First-principles data

Task: estimate the LAK on r2SCAN geometries result for an O atom (neighbours Ga at 1.86 Å (which has 3 O), In at 2.13 Å (5 O), In at 2.21 Å (5 O); 1.88 Å from the defect) at an O vacancy with one H 3.6 Å away (charge -1; as H on metal; the missing O was bonded to 3 In and 1 Ga; the metals nearest to the vacant site are Ga at 1.3 Å, In at 1.7 Å, In at 2.6 Å, In at 2.6 Å and In at 3.7 Å) in amorphous indium gallium oxide with an atomic In:Ga ratio of 3:1 (remark: such values missed their lab check; a learned potential made the glass; metals trap two of the electrons, and in HSE06 such forms are almost never as stable as charge +1; the sign means little, as η is near 1).
Answer: quadrupole coupling C_Q of ¹⁷O 3.71 MHz and field-gradient asymmetry η 0.95

Task: estimate the r²SCAN result for an O atom (bonded to 3 Al at 1.73 to 1.82 Å; 2.7 Å from the defect's centre; 3.8 Å into the amorphous Al2O3 from the electrode's outer plane) at interstitial O (1.9 Å into the amorphous Al2O3 from the electrode's outer plane) in a stack of amorphous Al₂O₃ film with TiN(001) top and bottom electrodes (remark: one small model of the interface; the stack has a lower, rebuilt form; includes a wider rearrangement of the stack).
Answer: Bader charge of O (ground state) -1.73 e and gain of electrons on the atom with a core hole (in the bands within about 1 eV of the Fermi level) 0.00